Simulation summary

crystal & space group & theory & average Bader volume of Fe [Å³] & average Bader volume of Sb [Å³] \\
\hline
FeSb (iron monoantimonide) & #51 & r²SCAN+rVV10 & 12.4 & 26.9 \\